Computed values

We ran LAK on r2SCAN geometries on an In atom (bonded to 5 O; to 6 O without the defect; 2.43 Å from the defect) at an O vacancy (charge +2; the missing O was bonded to 2 In and 1 Zn; nearest metals Zn at 2.1 Å, In at 2.2 Å, In at 2.4 Å, Ga at 3.1 Å and Ga at 3.4 Å) in non-crystalline InGaZnO4 (remark: such values missed their lab check, which had only other elements; a learned potential made the glass) and found that its ¹¹⁵In NQCC (C_Q) is 218 MHz.
When an In atom (bonded to 6 O; 3.91 Å from the defect) at an O vacancy holding two H (charge 0; as two H on metals; the missing O was bonded to 2 In and 1 Zn; nearest metals In at 2.1 Å, In at 2.1 Å, Zn at 2.2 Å, In at 3.2 Å and Zn at 3.2 Å) in a-InGaZnO (In:Ga:Zn = 5:1:3) is calculated with LAK on r2SCAN geometries (remark: such values missed their lab check, which had only other elements; a learned potential made the glass), the ¹¹⁵In NQCC (C_Q) is -225 MHz.
We ran LAK on r2SCAN geometries on an In atom (bonded to 5 O; to 6 O without the defect; 3.53 Å from the defect) at an O vacancy (charge +2; the missing O was bonded to 3 In; nearest metals In at 2.2 Å, In at 2.5 Å, Ga at 2.7 Å, Zn at 2.7 Å and Zn at 2.8 Å) in amorphous In-Ga-Zn oxide (In:Ga:Zn = 2:1:1) (remark: such values missed their lab check, which had only other elements; a learned potential made the glass; includes a lasting rearrangement of the glass) and found that its ¹¹⁵In NQCC (C_Q) is -324 MHz.
When an In atom (bonded to 5 O; to 6 O without the defect; 2.33 Å from the defect) at an O vacancy (charge +2; the missing O was bonded to 2 In and 2 Zn; nearest metals In at 2.2 Å, In at 2.3 Å, Zn at 2.4 Å, Zn at 2.8 Å and Zn at 3.0 Å) in a-InGaZnO (In:Ga:Zn = 3:1:1) is calculated with r²SCAN (remark: such values missed their lab check, which had only other elements; a learned potential made the glass), the ¹¹⁵In NQCC (C_Q) is 223 MHz and the EFG tensor asymmetry is 0.61.